crystal  space group  system  theory  remark  result
wurtzite AlN  P63mc  vacancy of N next to interstitial H, charge -1, C1 but nearly Cs symmetry, local vibrational mode: the 3rd highest of 3  DFT-r2SCAN  -  harmonic wavenumber 1145 cm-1
adsorbate-free Ru(0001)  -  band of the in-plane vibration of H bonded to three Ru (the lower in wavenumber of 2 such; 3 modes per cell) at the reacting site before the step SiH2* → SiH* + H* (earlier: SiH4 dissociates at its bond to H, then the fragment gives H to the face), 1.0 nm² cell  rev-vdW-DF2  such values missed their lab check in r2SCAN+rVV10; one H had left the Si atom beforehand, which the equation doesn't show  harmonic wavenumber (intensity-weighted mean) 663 cm-1
C  Fd-3m  Ge on C's site next to interstitial C, charge -1, Cs symmetry, local vibrational mode: the 3rd highest of 5 found about its light atoms, mostly of atoms other than the defect's C  RPBE at r2SCAN's lattice  the defect has a further local mode, which wasn't calculated  harmonic wavenumber 1448 cm-1
hydroxylated monoclinic HfO2(-111), with 2.3 terminal OH and 2.3 bridging OH per nm²  -  gain peak (mostly the C-H stretch of CH3 bonded to C) in the infrared difference spectrum (after less before, reacting groups only, field normal to the surface, 20 cm-1 line width) of the step O-H* + AlEt3 → O-AlEt2* + C2H6, 1.3 nm² cell  r2SCAN+rVV10  such values missed their lab check in r2SCAN+rVV10; the product may have lower forms  harmonic wavenumber 2930 cm-1
wurtzite gallium nitride  P63mc, no. 186  Be in an interstitial position next to a Fe substitutional on Ga (Be_i–Fe_Ga), charge +1, Cs symmetry, local vibrational mode: the 5th highest of 7, in a phonon gap  DFT-r2SCAN  its lab check passed, but had no case like this  harmonic wavenumber 470 cm-1; harmonic wavenumber (¹⁵N in place of ¹⁴N at an N 1.79 Å from the defect's Be) 466 cm-1
monoclinic zirconia  P21/c, no. 14  O self-interstitial next to a Si substitutional on Zr (O_i–Si_Zr), charge -2, at a 3-fold site of O, C1 symmetry, local vibrational mode: the 2nd highest of 3  HSE06 at r2SCAN's lattice  its lab check passed, but had no case like this  harmonic wavenumber (72-site cell, one k-point) 924 cm-1
(10-10) surface of β-Si3N4 bearing 4.5 NH2 and 4.5 NH per square nanometer  -  band of the rock of NH2 bonded to Si (one mode per cell) at the reacting site after the step N-H* + SiMe3(NMe2) → N-SiMe3* + HNMe2, 1.3 nm² cell  rev-vdW-DF2  such values missed their lab check in r2SCAN+rVV10; the product may have lower forms  harmonic wavenumber 926 cm-1
a-SiO2 terminated by OH at an areal density of 4.1 nm⁻²  -  band of the bend of OH bonded to Si (mixed with the motion of the slab's own bonds; Si-O stretch of OH bonded to Si; the 2nd highest in wavenumber of 3 such; one mode per cell) at the reacting site before the step O-H* + SiMe3(OEt) → O-SiMe2(OEt)* + CH4, 1.5 nm² cell  DFT-PBEsol  such values missed their lab check in r2SCAN+rVV10; one small patch, and a learned potential made the glass; less sure, as it couples to atoms that were held  harmonic wavenumber 853 cm-1
HfSiO4  I41/amd  P on Si's site next to P on Si's site, charge 0, C1 symmetry, local vibrational mode: the only one  DFT-r2SCAN  its lab check passed, but had no case like this; the structure may be metastable in r2SCAN; may lie within the host's longitudinal optical band  harmonic wavenumber 1144 cm-1; harmonic wavenumber (¹⁸O in place of ¹⁶O at an O 1.53 Å from the defect's P) 1135 cm-1
wurtzite BeO  P63mc  B on Be's site next to interstitial H, charge -4, C1 symmetry, local vibrational mode: the highest of 2, mainly a stretch of B-H  PBEsol at r2SCAN's lattice  the structure may be metastable in r2SCAN  harmonic wavenumber 2770 cm-1
a-InGaZnO4 terminated by OH at an areal density of 6.9 nm⁻²  -  band of the Ga-O stretch of OH bonded to Ga (one mode per cell) at the reacting site after the step O-SiH2(NEt2)* + H2O → O-SiH2(OH)* + HNEt2 (earlier: SiH2(NEt2)2 binds at O-H and loses NEt2 as HNEt2), 1.2 nm² cell  DFT-PBEsol  such values missed their lab check in r2SCAN+rVV10; one small patch, and a learned potential made the glass; the product may have lower forms  harmonic wavenumber 582 cm-1
zinc-blende silicon carbide  -  O substitutional on C next to C on the Si site (O_C–C_Si), 3C polytype, charge +1, C3v symmetry, local vibrational mode: the 2nd highest of 2, mostly of atoms other than the defect's C and O, 2-fold degenerate, in a phonon gap  PBEsol at r2SCAN's lattice  its lab check passed, but had no case like this  harmonic wavenumber 685 cm-1
hydroxylated wurtzite ZnO(0001), with 5.6 bridging OH per nm²  -  band of the Mo-O stretch of OH bonded to Mo and Zn (mixed with the skeletal bend at Zn bonded to four O; one mode per cell) at the reacting site after the step O-H* + MoO2Cl2 → O-MoO2Cl* + HCl, 1.1 nm² cell  rev-vdW-DF2  such values missed their lab check in r2SCAN+rVV10; the slab has an unscreened polarization field; the product may have lower forms  harmonic wavenumber 467 cm-1
c-silicon  -  Cr in an interstitial position next to substitutional B (Cr_i–B_Si), charge 0, C3v symmetry, local vibrational mode: the only one found about its light atoms  RPBE at r2SCAN's lattice  further local modes may be missing  harmonic wavenumber (64-site cell, one k-point) 680 cm-1
bare Ge(100), with buckled dimers (p(2×2))  -  band of the skeletal bend at Ge bonded to three Ge and N (mixed with the motion of the slab's own bonds; skeletal bend at N bonded to two C and Ge; one mode per cell) at the reacting site after the step Hf(NMe2)4 → Hf(NMe2)3* + NMe2*, 1.3 nm² cell  rev-vdW-DF2  the product may have lower forms  harmonic wavenumber 291 cm-1
hydroxylated α-Al2O3(0001) surface with 15.3 bridging OH groups per nm²  -  band of the bend of CH bonded to two C and Ru (mixed with the bend of OH bonded to two Al; the 5th highest in wavenumber of 5 such; 5 modes per cell) at the reacting site after the step O-H* + Ru(EtCp)2 → O-Ru(EtCp)* + EtCpH, 1.4 nm² cell  rev-vdW-DF2  such values missed their lab check in r2SCAN+rVV10; the product may have lower forms  harmonic wavenumber (intensity-weighted mean) 792 cm-1
bare Ir(111)  -  band of the symmetric C-H stretch of CH3 bonded to C (the higher in wavenumber of 2 such; one mode per cell) at the reacting site before the step ZnEt* → Zn* + Et* (earlier: ZnEt2 dissociates at its bond to Et), 1.0 nm² cell  rev-vdW-DF2  such values missed their lab check in r2SCAN+rVV10  harmonic wavenumber 2906 cm-1
zinc-blende boron arsenide  -  H in an interstitial position next to As on the B site (H_i–As_B), charge -1, C3v symmetry, local vibrational mode: the highest of 2, mainly a stretch of As-H  RPBE at r2SCAN's lattice  -  harmonic wavenumber (64-site cell, one k-point) 1696 cm-1
adsorbate-free Mo(110)  -  band of the symmetric Mo-Si stretch of SiH bonded to three Mo (one mode per cell) at the reacting site after the step SiH3(NiPr2) → SiH3* + NiPr2*, 1.1 nm² cell  r2SCAN+rVV10  such values missed their lab check in r2SCAN+rVV10; the product may have lower forms  harmonic wavenumber 371 cm-1; harmonic wavenumber with D in place of H 350 cm-1
bare Co(0001)  -  band of the bend of NH bonded to C and two Co (mixed with the bend of CH bonded to two C; C-C stretch of CH bonded to two C; the 2nd highest in wavenumber of 3 such; one mode per cell) at the reacting site after the step aniline → NHPh* + H* (aniline dissociates at a bond to H), 0.8 nm² cell  DFT-PBEsol  such values missed their lab check in r2SCAN+rVV10; the product may have lower forms  harmonic wavenumber 746 cm-1
2H-molybdenum disulfide  -  H in an interstitial position next to a F substitutional on S (H_i–F_S), 2H polytype, at the measured lattice, charge -1, Cs symmetry, local vibrational mode: the 2nd highest of 4  RPBE  -  harmonic wavenumber 1106 cm-1
zinc-blende gallium phosphide  F-43m, no. 216  vacant P site next to a N substitutional on P (Va_P–N_P), charge +3, Cs symmetry, local vibrational mode: the highest of 3, mainly a stretch of Ga-N  PBEsol at r2SCAN's lattice  -  harmonic wavenumber (64-site cell, one k-point) 553 cm-1
adsorbate-free β-Ga2O3(010) surface  -  band of the Ga-O stretch of O bonded to Ga and Mo (one mode per cell) at the reacting site after the step MoO2Cl2 → MoO2Cl* + Cl*, 1.4 nm² cell  rev-vdW-DF2  such values missed their lab check in r2SCAN+rVV10; other bonds also changed, which the equation doesn't show; the product may have lower forms  harmonic wavenumber 472 cm-1
2H-WSe2  P63/mmc  O on Se's site next to O on Se's site, 2H polytype, at the measured lattice, charge 0, D3h symmetry, local vibrational mode: the 3rd highest of 4, shared by the defect's O and O, 2-fold degenerate  RPBE  -  harmonic wavenumber 465 cm-1